First-principles data

Crystal & Symmetry & System & Functional & Remark & Result \\
\hline
beta-Si3N4 & P63/m & Hf on Si's site next to a vacancy of N, on the N site with 3 Si neighbours at a mean 1.73 Å, net spin 1 μB at charge +2 and 0 μB at charge +1 & HSE06 hybrid DFT & one charge is never the lowest (negative U); one vibration describes it poorly; such barriers missed their lab check, and real ones can be far lower & classical activation energy for hole capture at charge +1, from the CC diagram 0.35 eV \\
wurtzite AlN & P63mc & Sc on Al's site next to interstitial H, net spin 0 μB at charge +1 and 1 μB at charge 0, in a metastable form at charge +1 & HISS & one charge is never the lowest (negative U); one vibration describes it poorly; such barriers missed their lab check, and real ones can be far lower & classical activation energy for hole capture at charge 0, from the CC diagram 0.08 eV \\
beta-Ga2O3 & C2/m & F on O's site next to a vacancy of Ga, on the Ga site with 4 O neighbours at a mean 1.84 Å and the O site with 3 Ga neighbours at a mean 1.91 Å, net spin 3 μB at charge +1 and 2 μB at charge 0, in a metastable form at charge 0 & HISS & the spin is unsure; the host also self-traps holes; such barriers missed their lab check, and real ones can be far lower & classical activation energy for hole capture at charge 0, from the CC diagram 0.02 eV; non-radiative hole-capture barrier by Marcus theory, starting from charge state 0 0.01 eV \\
InGaZnO4 & P2/m & pair made of a hafnium-on-indium substitution and a tungsten-on-indium substitution, cation-ordered, two In sites, one 6-fold O-coordinated at a mean 2.19 Å, the other 6-fold O-coordinated at a mean 2.19 Å, total moment 1 μB (charge +3) and 2 μB (charge +2), metastable at charge +3 & HISS & the pair isn't bound at some charges; from an extrapolated curve; such barriers missed their lab check, and real ones can be far lower & Eb,n (classical, CC diagram, q = +3 before capture) 0.02 eV \\
A-type La2O3 & - & nickel-on-lanthanum substitution, N↑ − N↓ equivalent to 4 μB at q = +1 and 3 μB at q = 0 & HISS & the same atoms are lower as another defect; the host also self-traps holes; from an extrapolated curve; such barriers missed their lab check, and real ones can be far lower & classical activation energy for hole capture at charge 0, from the CC diagram 0.00 eV \\
bixbyite In2O3 & - & selenium-on-oxygen substitution, N↑ − N↓ equivalent to 0 μB at q = +6 and 1 μB at q = +5 & DD-r2SCAN & it has rearranged away from the named sites; one charge is never the lowest (negative U); an unsure charge correction; one vibration describes it poorly; from an extrapolated curve; such barriers missed their lab check, and real ones can be far lower & Eb,n (classical, CC diagram, q = +6 before capture) 0.01 eV; Marcus barrier for electron capture in charge state +6 0.01 eV \\
4H-SiC & - & pair made of a silicon vacancy defect and the hydrogen interstitial, Si_k site, net magnetic moment 1 μB when the charge is -2 and 0 μB when it is -3 & r2SCAN meta-GGA & the carrier changes its orbital on the way; such barriers missed their lab check, and real ones can be far lower & Eb,n (classical, CC diagram, q = -2 before capture) 0.00 eV; Marcus barrier for electron capture in charge state -2 0.00 eV \\
rutile SnO2 & - & palladium-on-tin substitution, N↑ − N↓ equivalent to 0 μB at q = 0 and 1 μB at q = -1 & HSE06 hybrid DFT & such barriers missed their lab check, and real ones can be far lower & Eb,n (classical, CC diagram, q = 0 before capture) 0.24 eV; classical activation energy for hole capture at charge -1, from the CC diagram 0.82 eV \\
C & Fd-3m & S on C's site next to interstitial H, net spin 0 μB at charge +1 and 1 μB at charge 0 & r2SCAN meta-GGA & the carrier changes its orbital on the way; from an extrapolated curve; such barriers missed their lab check, and real ones can be far lower & Eb,n (classical, CC diagram, q = +1 before capture) 0.36 eV \\
BN & F-43m & interstitial H, net spin 0 μB at charge +1 and 1 μB at charge 0 & HSE06 hybrid DFT & from an extrapolated curve; such barriers missed their lab check, and real ones can be far lower & Eb,n (classical, CC diagram, q = +1 before capture) 0.31 eV \\
α-quartz SiO2 & P3221 & vacancy of Si next to interstitial H, net spin 1 μB at charge 0 and 0 μB at charge -1, in a metastable form at charge 0 and -1 & r2SCAN meta-GGA & such barriers missed their lab check, and real ones can be far lower & Eb,n (classical, CC diagram, q = 0 before capture) 2.04 eV; Marcus barrier for electron capture in charge state 0 2.00 eV; non-radiative hole-capture barrier by Marcus theory, starting from charge state -1 0.11 eV \\
2H-WSe2 & P63/mmc & Re on W's site, net spin 0 μB at charge +1 and 1 μB at charge 0 & HSE06 hybrid DFT & the carrier changes its orbital on the way; from an extrapolated curve; such barriers missed their lab check, and real ones can be far lower & Eb,n (classical, CC diagram, q = +1 before capture) 0.04 eV \\
argutite (GeO2) & - & tungsten-on-germanium substitution, N↑ − N↓ equivalent to 0 μB at q = +2 and 1 μB at q = +1 & DD-r2SCAN & such barriers missed their lab check, and real ones can be far lower & Eb,n (classical, CC diagram, q = +2 before capture) 1.21 eV; Marcus barrier for electron capture in charge state +2 1.20 eV; classical activation energy for hole capture at charge +1, from the CC diagram 0.32 eV; non-radiative hole-capture barrier by Marcus theory, starting from charge state +1 0.28 eV \\
anatase TiO2 & - & cobalt-on-titanium substitution, spin-polarized, total moment 1 μB at charge state 0 and 2 μB at charge state -1, not the lowest-energy structure but a metastable one at charge state -1 & HISS & the same atoms are lower as another defect; a lower electronic state was found; such barriers missed their lab check, and real ones can be far lower & Eb,n (classical, CC diagram, q = 0 before capture) 1.00 eV; Marcus barrier for electron capture in charge state 0 0.72 eV \\
α-Ge & - & pair made of a phosphorus substitutional and a phosphorus substitutional, N↑ − N↓ equivalent to 1 μB at q = +1 and 0 μB at q = 0 & DD-r2SCAN & the pair isn't bound at some charges; from an extrapolated curve; such barriers missed their lab check, and real ones can be far lower & Eb,n (classical, CC diagram, q = +1 before capture) 0.10 eV \\
ordered Hf0.5Zr0.5O2 & Pc & titanium-on-hafnium substitution, N↑ − N↓ equivalent to 2 μB at q = +2 and 1 μB at q = +1 & DD-r2SCAN & the same atoms are lower as another defect; the host also self-traps holes; from an extrapolated curve; such barriers missed their lab check, and real ones can be far lower & classical activation energy for hole capture at charge +1, from the CC diagram 0.05 eV; non-radiative hole-capture barrier by Marcus theory, starting from charge state +1 0.05 eV \\